DFT results

r2SCAN+rVV10 predicts that MgO(100) (initially clean) + 8.5 HF(ads) per nm² (1.41 nm² cell) (remark: a rebuilt layer, which a real surface needn't reach; from a provisional projection) has a baseline mean ICOHP per surviving O–Mg back bond, prior to modification, surface O that goes on to bond 1 added H of -1.43 eV and an avg. ICOHP (O–Mg back bonds, intact), after modification, surface O bound to 1 added H of -1.28 eV.